DFT (r2SCAN) gives an In atom (bonded to 4 O; to 5 O without the defect; 2.67 Å from the defect) at an O vacancy (charge +2; the missing O was bonded to 2 In and 2 Ga; nearest metals Ga at 2.2 Å, In at 2.3 Å, Ga at 2.3 Å, In at 2.7 Å and Zn at 3.0 Å) in amorphous-phase InGaZnO4 (remark: such values missed their lab check, which had only other elements; a learned potential made the glass; includes a lasting rearrangement of the glass) a ¹¹⁵In NQCC (C_Q) of 184 MHz and an EFG tensor asymmetry of 0.88.